cubic MnTl$_{12}$ (Im$\bar{3}$) | PBEsol+DMFT | largest screened d-shell local moment in the paramagnetic phase: 3.944 μ_B | largest instantaneous d-electron local moment: 4.013 μ_B
AgBiOSe (P4/nmm) | LDA | compression modulus: 89 GPa
trigonal CNNb$_2$V$_2$ (P3m1) | r²SCAN | V/N: 12 Å^3/atom
hexagonal GeSi (P6$_3$mc) | GFN1-xTB (tight binding) | wavenumber of the lowest-lying optical phonon at the Brillouin zone centre (negative if imaginary): 42.49 cm⁻¹
orthorhombic AgRhW$_2$ (Pmm2) | r²SCAN | E$_{form}$: 0.3 eV/atom
trigonal CdPbSSe (P3m1), on the lattice of PbHgSSe | GGA-PBEsol | computed lowest direct bandgap: 1.327 eV
NbZn3Pt4 (I4/mmm) | HSE06 | compression modulus: 203 GPa
NiAs-type scandium monotelluride (P6$_3$/mmc) | GGA-PBEsol | phonon resistivity ρ$_{ph}$ perpendicular to c at T = 300 K: 54.88 μΩ·cm | 300 K lattice-scattering resistivity along c: 34.56 μΩ·cm | dimensionless electron–phonon coupling λ$_{el}$-ph: 0.363 | conduction-electron mean free path at 300 K: 4.140 nm